DFT results

We ran HSE06 on AgCuIn2S2Te2 (space group C2) and found that its volume per atom is 27.4 Å³ per atom.
When Y2PdAg (space group P4/mmm) is calculated with revTPSS, the formation energy is -0.56 eV/atom.